Calculated properties

According to r2SCAN+rVV10//rev-vdW-DF2, NH3* + O* → NH2* + OH* on Ru(10-11) (remark: the same calculation in rev-vdW-DF2 missed its lab check) has an activation energy relative to the separately adsorbed reactants of 0.97 eV.